At the HSE06 level, a carbon substitutional on oxygen in HfO2 (hafnium oxide) [Pca21, no. 29] (ground-state structure at each charge state q) (remark: the supercell may bias an open shell's anisotropy; not checked against measurements) shows a change in charged-state formation energy at E_F = VBM, q = -1, hydrostatic ΔV/V = -1.5% of 112 meV, a change in defect formation energy at -1% strain under uniaxial stress along [100], charge state -1, Fermi level at the VBM of 41 meV and a change in defect formation energy at +1% strain under uniaxial stress along [100], charge state -1, Fermi level at the VBM of -41 meV. According to HSE06, a chlorine substitutional on carbon in 4H-silicon carbide [P63mc, no. 186] (ground-state structure at each charge state q) (remark: not checked against measurements) has a change in charged-state formation energy at E_F = VBM, q = +2, hydrostatic ΔV/V = -1.5% of 244 meV, a change in charged-state formation energy at E_F = VBM, q = +2, hydrostatic ΔV/V = +1.5% of -241 meV, a change in defect formation energy at -2% biaxial strain in the (001) plane for charge state +2, with the Fermi level at the VBM of 761 meV, a change in defect formation energy at +2% biaxial strain in the (001) plane for charge state +2, with the Fermi level at the VBM of -444 meV, a formation enthalpy change of the defect in charge state +2 with uniaxial loading along [100] to -1% strain, preferred orientation, Fermi energy at the valence-band edge of 240 meV and a formation enthalpy change of the defect in charge state +2 with uniaxial loading along [100] to +1% strain, preferred orientation, Fermi energy at the valence-band edge of -61 meV. At the HSE06 level, the oxygen interstitial adjacent to the hydrogen interstitial in diamond cubic silicon (ground-state structure at each charge state q) shows a change in charged-state formation energy at E_F = VBM, q = +1, hydrostatic ΔV/V = -1.5% of 156 meV, a change in charged-state formation energy at E_F = VBM, q = +1, hydrostatic ΔV/V = +1.5% of -155 meV, a formation energy shift for q = +1 at E_F = E_V under -2% in-plane biaxial strain on (001), energetically preferred orientation of 339 meV, a formation energy shift for q = +1 at E_F = E_V under +2% in-plane biaxial strain on (001), energetically preferred orientation of -107 meV, a formation enthalpy change of the defect in charge state +1 with uniaxial loading along [110] to -1% strain, preferred orientation, Fermi energy at the valence-band edge of 87 meV and a formation enthalpy change of the defect in charge state +1 with uniaxial loading along [110] to +1% strain, preferred orientation, Fermi energy at the valence-band edge of -65 meV.